Re(0001) with 1.0 F per nm² on its terrace, etch step *Re + *F → ReF(g) (the Re is an adatom, and takes F from the terrace), 1.05 nm² cell by r2SCAN+rVV10 (remark: not checked against measurements) => ΔEr for forming the adsorbed products, before they desorb -0.98 eV
hydrogen transfer from adsorbed CH4 to the Si-terminated TiSi(210) surface (b < c < a setting) to form adsorbed CH3 by RPBE//rev-vdW-DF2 (remark: not checked against measurements) => reaction energy with each species adsorbed separately 0.74 eV
surface reaction cyclo[CH(SiH2)CHCHCHCH](ads) → Cp(ads) + SiH2(ads) on Si-terminated hexagonal MoSi2(10-11) by r2SCAN+rVV10//rev-vdW-DF2 (remark: not checked against measurements) => reaction energy with each species adsorbed separately 0.37 eV
the reaction (Cp)* → CHCHCHCHCH* on Co/Si-terminated CoSi(100) by RPBE//rev-vdW-DF2 (remark: not checked against measurements) => reaction energy with each species adsorbed separately 0.38 eV
(3 NH2 + 1 NH3) per 4 top Al atoms on AlN(0001), reaction N-H* + Si(nPr)(OMe)3 → N-Si(nPr)(OMe)2* + MeOH (Si(nPr)(OMe)3 = trimethoxy(propyl)silane), 1.00 nm² cell by HSE06-D3(BJ)//r2SCAN+rVV10 (remark: not checked against measurements; the polar slab has an unscreened field) => reaction energy to the adsorbed products, relative to the separated reactants 0.23 eV, reaction energy including product desorption, relative to the separated reactants 0.60 eV, energy of the separated products relative to the separated reactants, with surface annealing 0.37 eV, energy required to desorb the gaseous product 0.37 eV
reaction of adsorbed AlCl with adsorbed H to form adsorbed Al and adsorbed HCl on Al-terminated Al3Ta(110) by rev-vdW-DF2 (remark: this method puts whole depositions too far uphill) => reaction energy with each species adsorbed separately 1.00 eV
loss of one F atom from adsorbed SiHF3 to the surface, forming SiHF2* and F*, on Si-terminated WSi2(112) in the tetragonal phase by rev-vdW-DF2 (remark: not checked against measurements) => reaction energy with each species adsorbed separately -0.88 eV
hydrogen-terminated Si(001)-2×1 surface, reaction H* + H* → H2(g) (recombinative desorption) with one atom from each of two neighbouring top atoms that aren't dimerised (SiH-H and SiH-H), 2.36 nm² cell by ωB97M-V//r2SCAN+rVV10 with a CCSD(T) cluster correction (remark: not checked against measurements) => reaction energy to the separated products 0.27 eV, reaction energy, final state = products on the surface before desorption 0.22 eV, energy of desorption of the gaseous product 0.05 eV
transfer of one CH3CH(CH2)CH3 ligand from adsorbed Al(CH3CH(CH2)CH3)F2 to the Al-terminated γ-TiAl(110) surface to leave adsorbed AlF2 by RPBE//rev-vdW-DF2 (remark: this method puts whole depositions too far uphill) => reaction energy with each species adsorbed separately 0.44 eV
decomposition of chemisorbed or physisorbed TiNBr2 to surface-bound TiNBr and Br on N/Ti-terminated TiN(100) by RPBE//rev-vdW-DF2 (remark: this method puts whole depositions too far uphill) => reaction energy with each species adsorbed separately 0.94 eV
amorphous Al2O3 surface bearing 7.2 OH groups per nm², reaction O-H* + WCl5 → O-WCl4* + HCl at a full inhibitor layer of aniline (bound by aniline + OH* → C6H6N* + H2O; 4.5 per nm²), less one molecule per cell,, 1.11 nm² cell by HSE06-D3(BJ)//r2SCAN+rVV10 (remark: not checked against measurements; a surface atom is drawn up, over an unknown barrier; one patch of a glass that a learned potential made; the slab has a lower form) => reaction energy to the adsorbed products, relative to the separated reactants 0.21 eV, reaction energy including product desorption, relative to the separated reactants 0.46 eV
bond scission of adsorbed AlH2Br that gives AlHBr* and H* on molybdenum (110) by optB88-vdW//rev-vdW-DF2 (remark: this method puts whole depositions too far uphill; a bond is so stretched that an adsorbate may be little more than its pieces) => reaction energy with each species adsorbed separately -0.19 eV
the reaction MoO(OH)Cl* → MoOCl* + OH* on Mo/N-terminated β-Mo2N(001) by RPBE//rev-vdW-DF2 (remark: this method puts whole depositions too far uphill) => reaction energy with each species adsorbed separately 0.15 eV
bare Ru(0001), reaction HfCp(NMe2)3 → C11H22HfN3* + H* (by C-H scission; HfCp(NMe2)3 = (cyclopentadienyl)tris(dimethylamido)hafnium) at a full inhibitor layer of 2,2,6,6-tetramethyl-3,5-heptanedione (enol) (bound by Hthd → C11H19O2* + ½ H2; 1.9 per nm²), 1.57 nm² cell by r2SCAN+rVV10 (remark: not checked against measurements; a product has no bond to the surface, and might desorb) => reaction energy to the adsorbed products, relative to the separated reactants 0.79 eV
surface reaction SiH3N(C(CH3)(NCH(CH3)2))(CH(CH3)2)(ads) → iPr-amd(ads) + SiH3(ads) on the Ni/Si termination of NiSi(111), iPr-amd: N,N'-diisopropylacetamidinate by r2SCAN+rVV10//rev-vdW-DF2 (remark: not checked against measurements) => reaction energy with each species adsorbed separately -1.58 eV
dissociation of adsorbed cyclo[CCCHCHCHCH] into cyclo[CCCCHCHCH]* and H* on Rh(211) by r2SCAN+rVV10//rev-vdW-DF2 (remark: not checked against measurements; the slab's lower magnetic state isn't used) => reaction energy with each species adsorbed separately 0.26 eV
the reaction H2O* + Cl* → HCl* + OH* on Co(0001) by RPBE//rev-vdW-DF2 (remark: not checked against measurements) => reaction energy with each species adsorbed separately 1.17 eV
bare Cu(111), reaction [C4H9S]* + HfI4 → I* + [C4H9S]HfI3 at a full inhibitor layer of butanethiol (bound by BuSH → C4H9S* + ½ H2; 6.1 per nm²), less one molecule per cell,, 1.48 nm² cell by rev-vdW-DF2//r2SCAN+rVV10 (remark: not checked against measurements; the separated products may be too high) => reaction energy including product desorption, relative to the separated reactants -0.11 eV
reaction CH3C(O)CHCCHCH* + O* → CH3C(O)CHCCHC* + OH* on the Ir(111) surface by RPBE//rev-vdW-DF2 (remark: not checked against measurements) => reaction energy with each species adsorbed separately 0.29 eV
otherwise clean Si0.5Ge0.5(001)-(2×1) coherently strained to Si (−2.0% strain), reaction GeH2* → GeH* + H* (decomposition of an adsorbed fragment; the group's H moves to a surface Si atom that is two bonds from its site) bridging the two atoms of one dimer (Si and Si), 2.36 nm² cell by HSE06-D3(BJ)//r2SCAN+rVV10 (remark: not checked against measurements; one random arrangement of the alloy) => reaction energy, E(products) − E(reactants) -0.05 eV, reaction energy for forming the product at the most favorable site found -0.23 eV
reaction of adsorbed TiF4 with adsorbed H to form adsorbed TiF3 and adsorbed HF on the Al-terminated (110) facet of Al3Ti by RPBE//rev-vdW-DF2 (remark: this method puts whole depositions too far uphill) => reaction energy with each species adsorbed separately 1.84 eV
Al(CH3CH(CH2)CH3)Cl_ads → Al(CH3CH(CH2)CH3)_ads + Cl_ads on RuAl(100) (Al termination) by r2SCAN+rVV10//rev-vdW-DF2 (remark: this method puts whole depositions too far uphill) => reaction energy with each species adsorbed separately 0.67 eV
amorphous Ta2O5 with 4.7 OH per nm², reaction SiMe2(NMe2)2 → SiMe2(NMe2)* + NMe2* (SiMe2(NMe2)2 = bis(dimethylamino)dimethylsilane), 1.27 nm² cell by rev-vdW-DF2//r2SCAN+rVV10 (remark: not checked against measurements; one patch of a glass that a learned potential made; the slab has a lower form) => reaction energy to the adsorbed products, relative to the separated reactants -1.33 eV
SiOCH model surface of methylated a-SiO2 (2.8 Si-CH3/nm², 1.4 OH/nm²), reaction [C4H11O3Si]* + Ru(tmm)(CO)3 → [C4H11O3Si]Ru(tmm)(CO)2* + CO (Ru(tmm)(CO)3 = tricarbonyl(trimethylenemethane)ruthenium) at a full inhibitor layer of butyltrihydroxysilane (bound by Si(nBu)(OH)3 → SiC4H11O3* + H*; 2.8 per nm²), 1.45 nm² cell by HSE06-D3(BJ)//r2SCAN+rVV10 (remark: not checked against measurements; one patch of a glass that a learned potential made; the slab may have a lower form) => reaction energy to the adsorbed products, relative to the separated reactants 0.81 eV, reaction energy including product desorption, relative to the separated reactants 0.97 eV
surface reaction PF_ad → F_ad + P_ad on the mixed Ru–Si termination of RuSi(110) (structure type CsCl) by rev-vdW-DF2 (remark: not checked against measurements) => reaction energy with each species adsorbed separately -0.48 eV
amorphous HfO2 with 6.7 OH per nm², reaction SiMe(NMe2)3 → SiMe(NMe2)2* + NMe2* (SiMe(NMe2)3 = tris(dimethylamino)(methyl)silane), 1.19 nm² cell by HSE06-D3(BJ)//r2SCAN+rVV10 (remark: not checked against measurements; one patch of a glass that a learned potential made; other bonds change too) => reaction energy to the adsorbed products, relative to the separated reactants -1.11 eV
the reaction SiCl2I* → SiCl2* + I* on Si-terminated MnP-type RhSi(011) (axes b < a < c) by RPBE//rev-vdW-DF2 (remark: not checked against measurements) => reaction energy with each species adsorbed separately -0.43 eV
Si(001)-2x1:H containing one P atom in the subsurface position right below the reaction site, reaction BH3(g) + H* → BH2* + H2(g) (exchange with a surface group; the two bonds swap partners) at a surface Si atom, 2.36 nm² cell by r2SCAN+rVV10 (remark: not checked against measurements; a state may be no true minimum) => reaction energy from separated reactants to adsorbed products, before desorption -0.29 eV, energy of desorption of the gaseous product 0.02 eV
amorphous Zn2SiO4, reaction Si-O + HF → Si-F + H-O of one molecule with one Si-O bond, at one 1.6 Å bond picked for a low transition state, with the attacked Si bonded to 4 O, and the leaving O to 1 Si and 1 Zn at an angle of 109° to the bond by r2SCAN+rVV10 (remark: this method missed its lab check on reaction energies; a learned potential made the glass; other bonds change too; the search is unsure in glasses with a metal) => reaction energy ΔE referenced to the isolated molecule and the bare glass, negative if favorable -1.11 eV
the reaction CHCC* → CH* + C2* on Al-terminated θ-CuAl2(001) by optB88-vdW//rev-vdW-DF2 (remark: not checked against measurements; the surface itself rearranges) => reaction energy with each species adsorbed separately -0.11 eV
reaction CH2CHC(O)CHCCHC* + O* → CHCHC(O)CHCCHC* + OH* on the Ni(111) surface by r2SCAN+rVV10//rev-vdW-DF2 (remark: not checked against measurements) => reaction energy with each species adsorbed separately 0.12 eV
hydroxylated m-ZrO2(-111) surface (4.5 bridging OH/nm²), reaction O-[C4H12NSi]* + MoO2Cl2 → O-MoOCl2(O[C4H12NSi])* at a full inhibitor layer of bis(dimethylamino)dimethylsilane (bound by SiMe2(NMe2)2 + H* → SiC4H12N* + C2H7N; 2.3 per nm²), 1.33 nm² cell by optB88-vdW//r2SCAN+rVV10 (remark: not checked against measurements; the reference layer relaxed to a lower form) => reaction energy to the adsorbed products, relative to the separated reactants 0.18 eV